Calculated properties

compound  symmetry  method  rms electron velocity at the Fermi level [10⁵ m/s]  a-axis plasma energy ħω_p [eV]  b-axis plasma energy ħω_p [eV]  plasma frequency along the c axis [eV]
InSn₂Te₃  P3̄m1, #164  DFT (r2SCAN)  7.10  3.60  3.60  4.14
Au₃Ta  Pm3̄m, #221  DFT (r2SCAN)  2.03  2.46  2.46  2.46
Hf₂S₃  C2/m, #12  DFT (r2SCAN)  5.79  4.13  4.54  3.48
Pd₄RbSb₁₂  Im3̄, #204  DFT (r2SCAN)  4.55  3.55  3.55  3.55